* the gas-phase reaction SiCl(CH3)3 + SiH(NH2)3 → SiH(CH3)3 + SiCl(NH2)3, second reactant: a molecular model of a hydride on nitride; surface modeled: silicon nitride: ωB97M-V//ωB97X-D3(BJ) (remark: not checked against measurements) H(products) − H(reactants) at 298 K -1.6 kJ mol⁻¹, molar Gibbs energy change on reaction at 100 °C and a pressure of 1 bar -1.7 kJ mol⁻¹, molar Gibbs energy change on reaction at 200 °C and a pressure of 1 bar -1.8 kJ mol⁻¹, molar Gibbs energy change on reaction at 300 °C and a pressure of 1 bar -1.8 kJ mol⁻¹, molar Gibbs energy change on reaction at 400 °C and a pressure of 1 bar -1.8 kJ mol⁻¹
* gas-phase reaction SeH(iBu) → Se + isobutane: r²SCAN-D4//PBE0-D3(BJ) (remark: not checked against measurements) molar enthalpy of reaction, Δ_rH_m, at 298 K 159.2 kJ mol⁻¹
* gas-phase reaction cyclo[C(CH2CH3)(SiH3)CHCHCHCH] → cyclo[C(CHCH3)CHCHCHCH] + SiH4: PBE0-D3(BJ) (remark: not checked against measurements) 298 K enthalpy of reaction 106.3 kJ mol⁻¹, entropy of reaction at 298 K and 1 bar 152 J/(mol K)
* gas-phase reaction Ru(C2H5)Cp(CO)2 + cyclo[OSiH2OSiH2OSiH2OSiH2] → Ru(OSiH2OSiH2OSiH2OSiH2CH2CH3)Cp(CO)2, second reactant: a molecular model of a siloxane ring of four Si; surface modeled: silica: PBE0-D3(BJ)//ωB97X-D3(BJ) (remark: not checked against measurements) H(products) − H(reactants) at 298 K 87.6 kJ mol⁻¹
* gas-phase oxygen atom transfer reaction RhCl(CO)2 + N2O → RhOCl(CO)2 + N2: PBE0-D3(BJ)//ωB97X-D3(BJ) (remark: the same calculation in ωB97M-V missed its lab check on transition metals' reaction enthalpies) H(products) − H(reactants) at 298 K -19.6 kJ mol⁻¹
* gas-phase reaction SiH3CH3 → CH3 + SiH3: ωB97M-V//PBE0-D3(BJ) (remark: not checked against measurements) 298 K enthalpy of reaction 377.2 kJ mol⁻¹
* gas-phase reaction TaCl4(OEt) → TaCl4(OH) + C2H4: ωB97M-V//PBE0-D3(BJ) (remark: not checked against measurements) molar enthalpy of reaction, Δ_rH_m, at 298 K 82.3 kJ mol⁻¹, G(products) − G(reactants) at 298 K and 1 bar 36 kJ mol⁻¹, G(products) − G(reactants) at 500 K and 1 bar 3 kJ mol⁻¹, G(products) − G(reactants) at 700 K and 1 bar -32 kJ mol⁻¹
* gas-phase reaction AlCl → Al + Cl: CCSD(T)//PBE0-D3(BJ) (remark: not checked against measurements) 298 K enthalpy of reaction 496.8 kJ mol⁻¹
* the gas-phase reaction BH2Br → BH + HBr: ωB97M-V//PBE0-D3(BJ) (remark: not checked against measurements) molar enthalpy of reaction, Δ_rH_m, at 298 K 428.5 kJ mol⁻¹, G(products) − G(reactants) at 298 K and 1 bar 391 kJ mol⁻¹, G(products) − G(reactants) at 500 K and 1 bar 366 kJ mol⁻¹, G(products) − G(reactants) at 700 K and 1 bar 339 kJ mol⁻¹
* the gas-phase reaction WOBr3 → WOBr2 + Br: RPBE//PBE0-D3(BJ) (remark: not checked against measurements; a ground state's spin is unsure) 298 K enthalpy of reaction 286.8 kJ mol⁻¹
* gas-phase ligand exchange WH2Cp2 + Al(CH3)3 → WH(CH3)Cp2 + AlH(CH3)2: r²SCAN-D4//ωB97X-D3(BJ) (remark: not checked against measurements) H(products) − H(reactants) at 298 K 79.8 kJ mol⁻¹
* gas-phase addition of BH3 to MoO2Br2 to form MoH(O)(BH2O)Br2: ωB97M-V//ωB97X-D3(BJ) (remark: not checked against measurements) H(products) − H(reactants) at 298 K -95.0 kJ mol⁻¹, molar Gibbs energy change on reaction at 100 °C and a pressure of 1 bar -46.1 kJ mol⁻¹, molar Gibbs energy change on reaction at 200 °C and a pressure of 1 bar -32.4 kJ mol⁻¹, molar Gibbs energy change on reaction at 300 °C and a pressure of 1 bar -18.7 kJ mol⁻¹, molar Gibbs energy change on reaction at 400 °C and a pressure of 1 bar -5.1 kJ mol⁻¹
* gas-phase reaction Al(N(CH3)2)2(EtCp) → Al(cyclo[C(CHCH3)CHCHCHCH])(N(CH3)2) + HN(CH3)2: r²SCAN-D4//PBE0-D3(BJ) (remark: not checked against measurements) 298 K enthalpy of reaction 228.7 kJ mol⁻¹
* gas-phase reaction InH2Cl → InH + HCl: ωB97M-V//PBE0-D3(BJ) (remark: not checked against measurements) molar enthalpy of reaction, Δ_rH_m, at 298 K 130.2 kJ mol⁻¹, G(products) − G(reactants) at 298 K and 1 bar 95 kJ mol⁻¹, G(products) − G(reactants) at 500 K and 1 bar 71 kJ mol⁻¹, G(products) − G(reactants) at 700 K and 1 bar 48 kJ mol⁻¹
* gas-phase reaction SiH3Cl + HF → SiH2FCl + H2: ωB97M-V//PBE0-D3(BJ) molar enthalpy of reaction, Δ_rH_m, at 298 K -125.6 kJ mol⁻¹, G(products) − G(reactants) at 298 K and 1 bar -122 kJ mol⁻¹, G(products) − G(reactants) at 500 K and 1 bar -119 kJ mol⁻¹, G(products) − G(reactants) at 700 K and 1 bar -118 kJ mol⁻¹
* the gas-phase abstraction RhCl3 + SiH3 → RhCl2 + SiH3Cl: PBE0-D3(BJ)//ωB97X-D3(BJ) (remark: the same calculation in ωB97M-V missed its lab check on transition metals' reaction enthalpies; a ground state's spin is unsure) H(products) − H(reactants) at 298 K -253.4 kJ mol⁻¹
* the gas-phase reaction Sn(NiPr2)4 → Sn(NHiPr)(NiPr2)3 + propene: ωB97M-V//PBE0-D3(BJ) (remark: not checked against measurements) molar enthalpy of reaction, Δ_rH_m, at 298 K 28.2 kJ mol⁻¹, G(products) − G(reactants) at 298 K and 1 bar -35 kJ mol⁻¹, G(products) − G(reactants) at 500 K and 1 bar -78 kJ mol⁻¹, G(products) − G(reactants) at 700 K and 1 bar -120 kJ mol⁻¹
* gas-phase reaction Ta(N(CH3)2)5 → Ta(N(CH3)2)4 + N(CH3)2: PBE0-D3(BJ) (remark: not checked against measurements) 298 K enthalpy of reaction 266.2 kJ mol⁻¹, entropy of reaction at 298 K and 1 bar 228 J/(mol K)
* gas-phase reaction BiH2(OiPr) → BiH3 + Me2CO: PBE0-D3(BJ) (remark: not checked against measurements) molar enthalpy of reaction, Δ_rH_m, at 298 K 42.1 kJ mol⁻¹, entropy of reaction at 298 K and 1 bar 157 J/(mol K)
* gas-phase reaction between BBr3 and SiCl2 yielding the insertion product BBr2SiBrCl2: r²SCAN-D4//ωB97X-D3(BJ) H(products) − H(reactants) at 298 K -168.4 kJ mol⁻¹
* the gas-phase reaction TiCp(OMe)3 + H2 → TiH(OMe)3 + CpH: PBE0-D3(BJ) (remark: not checked against measurements) molar enthalpy of reaction, Δ_rH_m, at 298 K 133.4 kJ mol⁻¹, entropy of reaction at 298 K and 1 bar 71 J/(mol K)
* gas-phase reaction Ir(cod)Cp → IrCp + cod, cod: 1,5-cyclooctadiene: optB88-vdW//PBE0-D3(BJ) (remark: not checked against measurements) 298 K enthalpy of reaction 479.1 kJ mol⁻¹
* exchange reaction WF6(g) + AlCl3(g) → WClF5(g) + AlCl2F(g): ωB97M-V//ωB97X-D3(BJ) (remark: not checked against measurements) H(products) − H(reactants) at 298 K 18.7 kJ mol⁻¹, molar Gibbs energy change on reaction at 100 °C and a pressure of 1 bar 10.2 kJ mol⁻¹, molar Gibbs energy change on reaction at 200 °C and a pressure of 1 bar 7.9 kJ mol⁻¹, molar Gibbs energy change on reaction at 300 °C and a pressure of 1 bar 5.6 kJ mol⁻¹, molar Gibbs energy change on reaction at 400 °C and a pressure of 1 bar 3.3 kJ mol⁻¹
* gas-phase reaction Ir(EtCp)(cod) → Ir(cod) + EtCp, cod: 1,5-cyclooctadiene: r²SCAN+rVV10//PBE0-D3(BJ) (remark: not checked against measurements) 298 K enthalpy of reaction 451.3 kJ mol⁻¹